ScBN2 (No. 51), in the unit cell of AlBN2
functional: rVV10
average nearest-neighbor distance: 1.509 Å
average nearest-neighbor distance at the 3-coordinate Sc site: 1.849 Å

TiMo3CN3 (No. 156), +3.38% [1-100]/[0001] shear strain
functional: r2SCAN
average nearest-neighbor distance: 2.137 Å
shortest Mo–X distance (X in the first shell): 2.121 Å
maximum distance from Mo to its first-shell neighbors: 2.275 Å

Rb2MoO4 (C2/m), +3% uniaxial strain along [100], other dimensions held
functional: PBE
average nearest-neighbor distance: 2.102 Å
shortest O–X distance (X in the first shell): 1.784 Å
maximum distance from O to its first-shell neighbors: 1.788 Å

NiCuIn3 (No. 156), -1.5% axial strain along [1-100] at fixed cross-section
functional: PBEsol
average nearest-neighbor distance: 2.619 Å
shortest Cu–X distance (X in the first shell): 2.630 Å
maximum distance from Cu to its first-shell neighbors: 2.964 Å

Cu3Bi3Sn2 (No. 99), in the unit cell of Cu3In3Sn2
functional: r2SCAN
average nearest-neighbor distance: 2.849 Å
mean first-shell distance at the Bi site: 3.165 Å

HfZrSi2O8 (I-4m2), +3% biaxial strain in the (001) plane, other dimensions held
functional: LDA
average nearest-neighbor distance: 1.728 Å
shortest Zr–X distance (X in the first shell): 2.185 Å
maximum distance from Zr to its first-shell neighbors: 2.248 Å

HfZrTi2Si4 (No. 6), +2.25% (010) biaxial strain, out-of-plane dimension fixed
functional: PBEsol
average nearest-neighbor distance: 2.557 Å
shortest Hf–X distance (X in the first shell): 2.667 Å
maximum distance from Hf to its first-shell neighbors: 2.907 Å

GeSb2Se2Te2, isolated sheet, uniaxial strain εyy = -2%, y in-plane and ⊥ shortest lattice vector
functional: rVV10
average nearest-neighbor distance: 2.884 Å
vertical distance between the top and bottom atoms: 11.10 Å
shortest Te–X distance (X in the first shell): 2.999 Å
maximum distance from Te to its first-shell neighbors: 3.209 Å
lateral strain ε_lat (in-plane): 0.645 %

SrPbRu2O6 (No. 121), +2% (110) biaxial strain, out-of-plane dimension fixed
functional: PBEsol
average nearest-neighbor distance: 2.111 Å
shortest O–X distance (X in the first shell): 1.980 Å
maximum distance from O to its first-shell neighbors: 2.027 Å

Sc2AlN3 (No. 71), +1% (001) biaxial strain, out-of-plane dimension fixed
functional: r2SCAN
average nearest-neighbor distance: 2.141 Å
shortest Sc–X distance (X in the first shell): 2.176 Å
maximum distance from Sc to its first-shell neighbors: 2.256 Å

SrCaRu2O6 (No. 121), +3% (100) biaxial strain, out-of-plane dimension fixed
functional: PBE
average nearest-neighbor distance: 2.138 Å
shortest Ru–X distance (X in the first shell): 2.024 Å
maximum distance from Ru to its first-shell neighbors: 2.061 Å

PbSnS2 (No. 160), in the unit cell of CdSnS2
functional: rev-vdW-DF2
average nearest-neighbor distance: 2.660 Å
average nearest-neighbor distance at the 3-coordinate Pb site: 2.681 Å

MoAg (No. 65), +1.6% (001) biaxial strain, out-of-plane dimension fixed
functional: PBEsol
average nearest-neighbor distance: 2.674 Å
shortest Mo–X distance (X in the first shell): 2.674 Å
maximum distance from Mo to its first-shell neighbors: 3.457 Å

YSc2Ga2N5 (No. 44), in the unit cell of YSc2In2N5
functional: LDA
average nearest-neighbor distance: 2.146 Å
average nearest-neighbor distance at the 6-coordinate Ga site: 2.304 Å

TiGe (R-3m), on the lattice of PbGe
functional: rev-vdW-DF2
average nearest-neighbor distance: 2.801 Å
mean first-shell distance at the Ti site: 2.786 Å

Na4SnO4 (No. 2), -4.5% axial strain along [001] at fixed cross-section
functional: PBEsol
average nearest-neighbor distance: 2.107 Å
shortest Na–X distance (X in the first shell): 2.236 Å
maximum distance from Na to its first-shell neighbors: 2.572 Å